{"formula": "GaZnHf", "sg": "P63/mmc, #194", "xc": "r2SCAN", "elastic modulus c11 [GPa]": 242, "elastic modulus c12 [GPa]": 67.0, "elastic modulus c13 [GPa]": 86.7, "elastic modulus c33 [GPa]": 194, "elastic modulus c44 [GPa]": 106}
{"formula": "Heusler Ni2MgSb", "xc": "r2SCAN", "elastic modulus c11 [GPa]": 157, "elastic modulus c12 [GPa]": 114, "elastic modulus c44 [GPa]": 75.7}
{"formula": "La2O3", "sg": "R-3, #148", "xc": "r2SCAN", "elastic modulus c15 [GPa]": 1.5}
{"formula": "ZnLa3N3", "sg": "P4/mmm, #123", "xc": "r2SCAN", "elastic modulus c11 [GPa]": 192, "elastic modulus c12 [GPa]": 82.7, "elastic modulus c13 [GPa]": 71.7, "elastic modulus c33 [GPa]": 184, "elastic modulus c44 [GPa]": 62.8, "elastic modulus c66 [GPa]": 75.0}
{"formula": "ZnK2Si", "sg": "Cmcm, #63", "xc": "r2SCAN", "elastic modulus c44 [GPa]": 21.8, "elastic modulus c55 [GPa]": 7.3, "elastic modulus c66 [GPa]": 4.6}
{"formula": "InZn2ZrHf", "sg": "Amm2, #38", "xc": "r2SCAN", "elastic modulus c44 [GPa]": 86.3, "elastic modulus c55 [GPa]": 71.4, "elastic modulus c66 [GPa]": 89.6}
{"formula": "NbIrSi", "sg": "Pnma", "xc": "r2SCAN", "elastic modulus c44 [GPa]": 143, "elastic modulus c55 [GPa]": 145, "elastic modulus c66 [GPa]": 152}
{"formula": "NiMnAs6", "sg": "C2/m, #12", "xc": "r2SCAN", "elastic modulus c44 [GPa]": 55.1, "elastic modulus c55 [GPa]": 69.9, "elastic modulus c66 [GPa]": 54.2, "elastic modulus c15 [GPa]": -4.1, "elastic modulus c25 [GPa]": 2.6, "elastic modulus c35 [GPa]": 8.2}
{"formula": "C10H6CoN6NaO8", "sg": "P-1, #2", "xc": "r2SCAN+rVV10", "elastic modulus c24 [GPa]": 10.2, "elastic modulus c25 [GPa]": -6.5, "elastic modulus c26 [GPa]": 0.8, "elastic modulus c34 [GPa]": 14.2, "elastic modulus c35 [GPa]": -12.9, "elastic modulus c36 [GPa]": -9.2}
{"formula": "AgCsTeS3", "sg": "P21/c, #14", "xc": "r2SCAN+rVV10", "elastic modulus c46 [GPa]": -2.0}
{"formula": "IrRh2ZrB", "sg": "P4/mmm, #123", "xc": "r2SCAN", "elastic modulus c11 [GPa]": 424, "elastic modulus c12 [GPa]": 155, "elastic modulus c13 [GPa]": 153, "elastic modulus c33 [GPa]": 472, "elastic modulus c44 [GPa]": 92.2, "elastic modulus c66 [GPa]": 86.1}
{"formula": "Rb3HSe2O8", "sg": "C2/c", "xc": "r2SCAN", "elastic modulus c11 [GPa]": 40.3, "elastic modulus c12 [GPa]": 12.6, "elastic modulus c13 [GPa]": 16.7, "elastic modulus c22 [GPa]": 37.4, "elastic modulus c23 [GPa]": 19.3, "elastic modulus c33 [GPa]": 42.7}
{"formula": "CoTiSi", "sg": "P-62m, #189", "xc": "r2SCAN", "elastic modulus c11 [GPa]": 295, "elastic modulus c12 [GPa]": 80.2, "elastic modulus c13 [GPa]": 157, "elastic modulus c33 [GPa]": 269, "elastic modulus c44 [GPa]": 139}
{"formula": "Zn5Zr4Mg", "sg": "P4/mmm, #123", "xc": "r2SCAN", "elastic modulus c11 [GPa]": 121, "elastic modulus c12 [GPa]": 81.3, "elastic modulus c13 [GPa]": 87.2, "elastic modulus c33 [GPa]": 123, "elastic modulus c44 [GPa]": 60.6, "elastic modulus c66 [GPa]": 71.4}
{"formula": "Ba2Fe3F10", "sg": "P21/c", "xc": "r2SCAN+U", "elastic modulus c44 [GPa]": 29.1, "elastic modulus c55 [GPa]": 22.4, "elastic modulus c66 [GPa]": 31.1, "elastic modulus c15 [GPa]": -4.3, "elastic modulus c25 [GPa]": -2.6, "elastic modulus c35 [GPa]": -8.1}
{"formula": "GaZn5Ni6", "sg": "P2/m, #10", "xc": "r2SCAN", "elastic modulus c44 [GPa]": 92.0, "elastic modulus c55 [GPa]": 42.7, "elastic modulus c66 [GPa]": 101, "elastic modulus c15 [GPa]": -29.8, "elastic modulus c25 [GPa]": 28.0, "elastic modulus c35 [GPa]": -0.7}